GeCl4/monoclinic ZrO2(-111) adsorption system, bare surface, coverage 0.75 per nm², reacted: split into GeCl3 (on O and Zr) and Cl (on Zr), 1 Ge-Cl bond opened by ωB97M-V//r²SCAN+rVV10 (remark: not checked against measurements; other products may be lower) -> ΔE_ads, reactive, from the gas phase (exothermic < 0) -2.67 eV
BCl3/a-HfO2, clean amorphous surface, coverage 0.84 per nm², reacted: split into BCl2 (on Hf and O) and Cl (on Hf), 1 B-Cl bond opened by ωB97M-V//r²SCAN+rVV10 (remark: not checked against measurements; one small patch, and a learned potential made the glass; other products may be lower) -> ΔE_ads, reactive, from the gas phase (exothermic < 0) -3.54 eV
C2H4 adsorbed on Ge(100)-(2×1), with one Cl on each dimer atom, coverage 0.78 per nm², reacted: 2 of its C on 1 Ge, inserted into a surface bond, and in the surface 1 Ge-Ge bond opened by HSE06-D3//r²SCAN+rVV10 (remark: not checked against measurements; other products may be lower) -> ΔE_ads, reactive, from the gas phase (exothermic < 0) -0.87 eV
WCl5 on the bare (001) surface of TiSi2 in the C54 structure, coverage 0.64 per nm², reacted: split into WCl4 (on Si and Ti) and Cl (on Ti), 1 W-Cl bond opened by r²SCAN+rVV10 (remark: not checked against measurements; the thin slab distorts; the surface is metastable, as it has a lower form; other products may be lower) -> ΔE_ads, reactive, from the gas phase (exothermic < 0) -7.42 eV